Computed values

Te<sub>3</sub>SeO<sub>12</sub> [P4/m] (at 5 GPa) was studied in PBEsol, where its volume equals 12.0 Å³/atom.
Within LDA, Cd<sub>3</sub>Sn<sub>2</sub>MgO<sub>6</sub> [P4mm] is found to have a volume of 15.4 Å³/atom.
NaLiS2 [P63/mmc] was studied in LDA, where its volume equals 17.9 Å³/atom.
Within Stillinger-Weber (force field), Cd<sub>2</sub>Zn<sub>2</sub>Se<sub>2</sub>TeS [P3m1] is found to have a volume of 25.8 Å³/atom.